First-principles data

crystal, space group, theory, volume [Å³ per atom]
Rh2As, "Pnma, orthorhombic", PBEsol, 14
hexagonal Bi2Ge2Te5, "P-3m1, trigonal", vdW-DF-cx, 30